hybrid DFT (HSE06) predicts that Al2SiSe in I-42d has a density of 2.862 g/cm³, a mean distance to the nearest neighbour of 2.445 Å, a lattice constant a of 5.696 Å, a lattice constant c of 11.52 Å and a mean distance from Se to its 4 nearest neighbours of 2.543 Å.
DFT (r2SCAN) predicts that Ag_Ru (site 2 of 3) in Ru-Co-Cu compound Ru3Co6Cu5 in P3m1 (with 11.1% silver) (remark: doubtful: the cells may be in different spin or electronic states, so their differences needn't come from the stated change) has a net spin moment of the cell of 36.2 μB.
HSE06+D3 gives a 2D slab of In5GaSe3S3 in Cm (2-layer slab) (remark: doubtful) an ionization potential of 6.32 eV.
DFT (LDA) predicts that the (0001) surface of scandium aluminum silicide ScAl2Si2 in P-3m1 (t_film = 18.5 Å) has a surface energy of 1.13 J/m².